triclinic MgFeC2O6 (P-1, triclinic) (at 600 kelvin) was studied in r²SCAN+U, where its lattice thermal conductivity κL in the a direction equals 5.1 W m⁻¹ K⁻¹, its lattice thermal conductivity along [010] equals 4.9 W m⁻¹ K⁻¹ and its κL,c equals 4.5 W m⁻¹ K⁻¹.
Within HSE06 with spin–orbit coupling, positive charge carriers (holes) in monoclinic Y2BaSi3O10 (P21/m, monoclinic) (remark: The holes are so heavy that they may hop rather than move in bands, which the calculation assumes) is found to have a thermoelectric power at room temperature and a carrier density of 1e+18 cm⁻³ of 718 μV K⁻¹, a thermoelectric power at room temperature and a carrier density of 1e+19 cm⁻³ of 519 μV K⁻¹, a thermoelectric power at room temperature and a carrier density of 1e+20 cm⁻³ of 322 μV K⁻¹ and a thermoelectric power at room temperature and a carrier density of 1e+21 cm⁻³ of 127 μV K⁻¹.
monoclinic BiAsO4 (P21/c, monoclinic) was studied in r2SCAN (remark: without LO-TO splitting), where its maximum zone-center phonon frequency (no LO-TO splitting) equals 845 cm⁻¹.
tetragonal InCuSiTe4 (I-4, tetragonal) was studied in r²SCAN+rVV10, where its mean vibrational wavenumber of the Cu sublattice equals 125 cm⁻¹, its mean vibrational wavenumber of the In sublattice equals 116 cm⁻¹, its mean vibrational wavenumber of the Si sublattice equals 315 cm⁻¹ and its mean vibrational wavenumber of the Te sublattice equals 107 cm⁻¹.
Within HSE06 with spin–orbit coupling, n-type conduction in orthorhombic Ga2Ca2O5 (Ima2, orthorhombic) is found to have a thermoelectric power at room temperature and a carrier density of 1e+18 cm⁻³ of -353 μV K⁻¹, a thermoelectric power at room temperature and a carrier density of 1e+19 cm⁻³ of -168 μV K⁻¹ and a thermoelectric power at room temperature and a carrier density of 1e+20 cm⁻³ of -47 μV K⁻¹.
Within r2SCAN, orthorhombic WTaTlO6 (Ima2, orthorhombic) is found to have a mean vibrational wavenumber of the Tl sublattice of 32 cm⁻¹, a mean vibrational wavenumber of the Ta sublattice of 172 cm⁻¹, a mean vibrational wavenumber of the W sublattice of 198 cm⁻¹ and a mean vibrational wavenumber of the O sublattice of 449 cm⁻¹.
Within r²SCAN+rVV10 and r²SCAN, triclinic AlGaZnTeSe3 (P1, triclinic) is found to have a strongest IR peak position of 342 cm⁻¹, a band strength A of the most intense IR absorption of 326 km/mol, a total integrated IR intensity of 1681 km/mol and a highest polar longitudinal optical phonon frequency of 378 cm⁻¹.
Electrons in Zn3In2Te6 (R3) was studied in HSE06 with spin–orbit coupling, where its maximum PF/τ at room temperature equals 15 ×10¹⁰ W/(m K² s), its maximum PF/τ at 600 K equals 36 ×10¹⁰ W/(m K² s) and its maximum PF/τ at 900 K equals 51 ×10¹⁰ W/(m K² s).
cubic ordered Ga0.875Al0.125Sb (F-43m, cubic) (at 600 kelvin) was studied in r²SCAN+rVV10, where its force from third-order IFCs as % of that from second-order IFCs at classical thermal displacements equals 24 and its percent of heat-carrying phonon scattering due to four-phonon processes equals 32.
Within r2SCAN, B-type Er2SiO5 is found to have a strongest IR peak position of 977 cm⁻¹, a band strength A of the most intense IR absorption of 870 km/mol, a total integrated IR intensity of 6029 km/mol and a highest polar longitudinal optical phonon frequency of 1058 cm⁻¹.
Within r²SCAN with spin–orbit coupling, hexagonal Na3Sb (P63/mmc, hexagonal) (remark: The undoped crystal's own electrons and holes change the coefficient by 10 μV/K or more up to 10¹⁸ per cm³ at 900 K, and the second set's often at heavier doping and lower temperature too. Those values hang on the gap, and on giving electrons and holes the same relaxation time. r2SCAN usually makes a gap too narrow. HSE06 gives these bands a gap of 0.85 eV) is found to have an undoped Seebeck coefficient at 600 K in the density-of-states scattering model of -708 μV K⁻¹ and an undoped Seebeck coefficient at 900 K in the density-of-states scattering model of -462 μV K⁻¹.
monoclinic ZnSr2SbN (P21/m, monoclinic) was studied in r2SCAN, where its explicit (electron-phonon) part of the temperature derivative of the energy gap at room temperature equals -0.17 meV/K, its zero-point vibrational correction to the bandgap without lattice expansion equals -70 meV and its electron-phonon renormalization of the band gap at room temperature (fixed lattice) equals -100 meV.